Calculated properties

## CaMgCu2P2 in P-3m1
PBEsol results
average volume per atom: 16.3 Å3/atom

## Ru (ruthenium) in Fm-3m, cubic, (110) surface plane, 12.0 Å thick film
r2SCAN results
work function: 4.38 eV
experiment: Ru (P63/mmc): work function = 4.6 eV (metallic Ru on electrode surface)

## MgSc2Zn in P4/mmm, tetragonal, neutral antisite Sc on the Zn sublattice, supercell of 32 atoms
HSE06 results
near-Fermi-level density of states (DOS, window half-width ≈ 0.4 eV): 0.719 states/eV per atom

## Hf2N in P-3m1, (10-10) surface, 13.9 Å film
r2SCAN+SOC results
near-Fermi-level density of states (DOS, window half-width ≈ 0.2 eV): 0.817 states/eV per atom

## (100) As3Ga3In2Sb2 surface in Imm2, orthorhombic, 8.5 Å thick film
HSE06 results
EA: 3.72 eV

## TiZnBi in I4/mmm, (100) surface, 12.5 Å film
PBEsol results
specific surface energy: 1.17 J/m^2

## Ge2Si5Sn5 in P1, triclinic, neutral antisite Ge on the Sn sublattice (site 2 of 5), 24 atoms per supercell, pure elements as reference
PBEsol results
formation enthalpy: -0.07 eV

## Ba2BiNbO6 in R3, rhombohedral, neutral Nb self-interstitial, supercell of 30 atoms
optB88-vdW results
remark: doubtful
total spin magnetic moment of the cell: 0.124 μB
maximum local spin moment: 0.055 μB

## (110) AgCu2 surface in I4/mmm, tetragonal, 9.6 Å thick film
HSE06 results
work function: 4.14 eV

## CrRh8 in I4/mmm, tetragonal, neutral Rh-site vacancy (next to 2 Cr and 10 Rh), Rh-rich limit, 27-atom supercell
HSE06 results
remark: doubtful: it includes the strain energy of another functional's geometry
formation enthalpy: 2.69 eV

## CuGa2Pd3 in P4/mmm, tetragonal
MACE-MPA-0 (machine-learned potential) results
remark: without LO-TO splitting
highest-frequency Γ mode without LO–TO splitting: 179 cm^-1

## CS4Se3Y8 in R-3m, rhombohedral, neutral antisite S on the Se sublattice, 32 atoms per supercell, pure elements as reference
PBEsol results
formation enthalpy: -0.61 eV